According to PET-MAD-S 1.6+D3(BJ) (machine-learned potential), As1 I5 Pb4 in C2/m has an isotropic shear modulus μ (Hill approximation) of 10.86 GPa, a VRH Young's modulus of 27.54 GPa, a polycrystalline Poisson's ratio ν (Hill average) of 0.268, a polycrystalline longitudinal sound velocity of 2.276 km/s, a v_t (polycrystal) of 1.282 km/s and a θ_D from elastic constants of 125.6 K.
At the MACE-MPA-0 (machine-learned potential) level, ordered TiTa0.5Nb0.5C2 in P4mm shows an isotropic shear modulus μ (Hill approximation) of 206.3 GPa, a VRH Young's modulus of 505.6 GPa, an elastic constant C11 of 576.1 GPa, an elastic constant C12 of 217.4 GPa, an elastic constant C13 of 135.2 GPa and an elastic constant C33 of 634.2 GPa.